Calculated properties

HSE06 on r²SCAN geometries run on amorphous indium gallium zinc oxide with an atomic ratio of In:Ga:Zn = 1:3:2, Zn atom (bonded to 4 O at 1.87 to 2.17 Å), quenched sample no. 3, free of defects (remark: such values missed their lab check; a learned potential made the glass) finished: ⁶⁷Zn quadrupolar coupling constant C_Q = 29.0 MHz